DFT results

We ran HSE06 on a Si dangling bond (backed by three Si, a centre of the Pb family) near the interface of SiO2 on (001) silicon (model 2) (distance from interface 1 into the Si: 1.1 Å) (remark: one site in one model; one charge is only metastable; this method failed its lab check) and found that its defect level for the vertical transition from charge +1 to 0, measured from the silicon valence band edge is 0.11 eV, its relaxation energy after the vertical transition from charge +1 to 0 is 0.19 eV, its defect level for the vertical transition from charge 0 to +1, measured from the silicon valence band edge is -0.23 eV, its relaxation energy after the vertical transition from charge 0 to +1 is 0.15 eV and its ΔQ (+1/0) is 1.9 amu^½ Å.